* amorphous Ta38Te62 oxide: r²SCAN (remark: a learned potential made the glass) static relative permittivity 21.7
* a-Sn0.52Si0.26Zr0.14Ga0.08Ox: r²SCAN (remark: a learned potential made the glass) static relative permittivity 13.6
* a-Zn0.74Hf0.2Sn0.06Ox: r²SCAN (remark: a learned potential made the glass) static relative permittivity 14.7
* a-As0.31Se0.29Ge0.2S0.2: r²SCAN (remark: a learned potential made the glass) static relative permittivity 10.9
* amorphous Al38Hf35Ta27 oxide: r²SCAN (remark: a learned potential made the glass) static relative permittivity 14.9
* a-Sc0.49Zr0.3Hf0.21Ox: r²SCAN (remark: a learned potential made the glass) static relative permittivity 21.2
* a-Zr0.45Y0.22Al0.17Ba0.16Ox: r²SCAN (remark: a learned potential made the glass) static relative permittivity 17.9
* amorphous Sb32In20Ge8Te40: r²SCAN (remark: a learned potential made the glass) static relative permittivity 34.5
* amorphous Hf71Al29 oxynitride with 50% N: r²SCAN (remark: a learned potential made the glass) static relative permittivity 21.1
* a-Al0.61Ta0.2La0.19Ox: r²SCAN (remark: a learned potential made the glass) static relative permittivity 13.1
* a-Hf0.48Y0.26Al0.2Zr0.06Ox: r²SCAN (remark: a learned potential made the glass) static relative permittivity 16.8
* a-Se0.72Ge0.2As0.08: r²SCAN (remark: a learned potential made the glass) static relative permittivity 8.48
* amorphous silicon calcium oxynitride (Si0.9Ca0.1O0.345N1.036): r²SCAN (remark: a learned potential made the glass) static relative permittivity 8.33
* a-Si0.42Al0.23Zr0.23B0.12Ox: r²SCAN (remark: a learned potential made the glass) static relative permittivity 6.95
* amorphous La61Hf34Ta5 oxide: r²SCAN (remark: a learned potential made the glass) static relative permittivity 25.6
* amorphous Zr81Hf12Mg7 oxide: r²SCAN (remark: a learned potential made the glass) static relative permittivity 22.3